Computed values

[HSE06 with spin–orbit coupling] Bi1 F1 S2 Sr1 (P4/nmm, No. 129), valence-band holes: S at carrier concentration 1e+18 cm⁻³ and T = 900 K = 13 μV K⁻¹, S at carrier concentration 1e+19 cm⁻³ and T = 900 K = 365 μV K⁻¹, S at carrier concentration 1e+20 cm⁻³ and T = 900 K = 215 μV K⁻¹, S at carrier concentration 1e+21 cm⁻³ and T = 900 K = 74 μV K⁻¹
[r2SCAN with spin–orbit coupling] ordered Mg0.25Cd0.25Zn0.5Te (I-42m, No. 121), electron carriers: S at carrier concentration 1e+18 cm⁻³ and T = 900 K = -413 μV K⁻¹, S at carrier concentration 1e+19 cm⁻³ and T = 900 K = -232 μV K⁻¹, S at carrier concentration 1e+20 cm⁻³ and T = 900 K = -130 μV K⁻¹
[HSE06 with spin–orbit coupling] ordered Sr0.5Ca0.5As (P-62m, No. 189), electron carriers: S at carrier concentration 1e+18 cm⁻³ and T = 900 K = -303 μV K⁻¹, S at carrier concentration 1e+19 cm⁻³ and T = 900 K = -433 μV K⁻¹, S at carrier concentration 1e+20 cm⁻³ and T = 900 K = -281 μV K⁻¹, S at carrier concentration 1e+21 cm⁻³ and T = 900 K = -89 μV K⁻¹
[HSE06 with spin–orbit coupling] SD-Li2PO2N, electron carriers: S at carrier concentration 1e+18 cm⁻³ and T = 900 K = -575 μV K⁻¹, S at carrier concentration 1e+19 cm⁻³ and T = 900 K = -378 μV K⁻¹, S at carrier concentration 1e+20 cm⁻³ and T = 900 K = -194 μV K⁻¹, S at carrier concentration 1e+21 cm⁻³ and T = 900 K = -101 μV K⁻¹
[HSE06 with spin–orbit coupling] Al2 Mg1 Te4 (I-4, No. 82), electron carriers: S at carrier concentration 1e+18 cm⁻³ and T = 900 K = -696 μV K⁻¹, S at carrier concentration 1e+19 cm⁻³ and T = 900 K = -498 μV K⁻¹, S at carrier concentration 1e+20 cm⁻³ and T = 900 K = -305 μV K⁻¹, S at carrier concentration 1e+21 cm⁻³ and T = 900 K = -139 μV K⁻¹
[HSE06 with spin–orbit coupling] Be1 Se2 Zn1 (I-42d, No. 122), electron carriers: S at carrier concentration 1e+18 cm⁻³ and T = 900 K = -595 μV K⁻¹, S at carrier concentration 1e+19 cm⁻³ and T = 900 K = -399 μV K⁻¹, S at carrier concentration 1e+20 cm⁻³ and T = 900 K = -221 μV K⁻¹, S at carrier concentration 1e+21 cm⁻³ and T = 900 K = -96 μV K⁻¹
[HSE06 with spin–orbit coupling] Mg3WO6 (P21/c), holes: S at carrier concentration 1e+18 cm⁻³ and T = 900 K = 844 μV K⁻¹, S at carrier concentration 1e+19 cm⁻³ and T = 900 K = 646 μV K⁻¹, S at carrier concentration 1e+20 cm⁻³ and T = 900 K = 448 μV K⁻¹, S at carrier concentration 1e+21 cm⁻³ and T = 900 K = 253 μV K⁻¹
[HSE06 with spin–orbit coupling] La2Ag2O2SeS (P4mm), holes: S at carrier concentration 1e+18 cm⁻³ and T = 900 K = 677 μV K⁻¹, S at carrier concentration 1e+19 cm⁻³ and T = 900 K = 479 μV K⁻¹, S at carrier concentration 1e+20 cm⁻³ and T = 900 K = 288 μV K⁻¹, S at carrier concentration 1e+21 cm⁻³ and T = 900 K = 127 μV K⁻¹
[HSE06 with spin–orbit coupling] CsAlMo2O8 (cesium aluminum molybdate) (P-3m1, No. 164), valence-band holes: S at carrier concentration 1e+18 cm⁻³ and T = 900 K = 810 μV K⁻¹, S at carrier concentration 1e+19 cm⁻³ and T = 900 K = 612 μV K⁻¹, S at carrier concentration 1e+20 cm⁻³ and T = 900 K = 414 μV K⁻¹, S at carrier concentration 1e+21 cm⁻³ and T = 900 K = 227 μV K⁻¹
[r2SCAN with spin–orbit coupling] Ag2 Ge1 Mg1 Te4 (I-42m, No. 121), valence-band holes (remark: The undoped crystal's own electrons and holes change the coefficient by 10 μV/K or more up to 10¹⁸ per cm³ at 300 K, up to 10¹⁹ at 600 K and up to 10²⁰ at 900 K, and the second set's often at heavier doping and lower temperature too. Those values, of which some even have their sign reversed, hang on the gap, and on giving electrons and holes the same relaxation time. r2SCAN usually makes a gap too narrow. HSE06 gives these bands a gap of 0.60 eV): S at carrier concentration 1e+18 cm⁻³ and T = 900 K = -25 μV K⁻¹, S at carrier concentration 1e+19 cm⁻³ and T = 900 K = 73 μV K⁻¹, S at carrier concentration 1e+20 cm⁻³ and T = 900 K = 234 μV K⁻¹, S at carrier concentration 1e+21 cm⁻³ and T = 900 K = 117 μV K⁻¹
[r2SCAN with spin–orbit coupling] Ga1 O4 Sc1 Zn1 (R3m, No. 160), electron carriers: S at carrier concentration 1e+18 cm⁻³ and T = 900 K = -509 μV K⁻¹, S at carrier concentration 1e+19 cm⁻³ and T = 900 K = -313 μV K⁻¹, S at carrier concentration 1e+20 cm⁻³ and T = 900 K = -137 μV K⁻¹
[r2SCAN with spin–orbit coupling] Ag3AsS4 (silver thioarsenate) (Pmn2_1, No. 31), electron carriers (remark: The undoped crystal's own electrons and holes change the coefficient by 10 μV/K or more up to 10¹⁸ per cm³ at 900 K, and the second set's often at heavier doping and lower temperature too. Those values hang on the gap, and on giving electrons and holes the same relaxation time. r2SCAN usually makes a gap too narrow. HSE06 gives these bands a gap of 1.56 eV): S at carrier concentration 1e+18 cm⁻³ and T = 900 K = -403 μV K⁻¹, S at carrier concentration 1e+19 cm⁻³ and T = 900 K = -249 μV K⁻¹, S at carrier concentration 1e+20 cm⁻³ and T = 900 K = -110 μV K⁻¹